formula; symmetry; functional; remark; energy of mixing from Pb3Mg2Sn3S8 and Pb3Zn2Sn3S8 in the Cm structure [meV/atom]
Sn₃ZnMgPb₃S₈; Cm, no. 8; PET-MAD-S 1.6 (machine-learned potential); doubtful: the cell and its end members may not have kept one structure; 25.95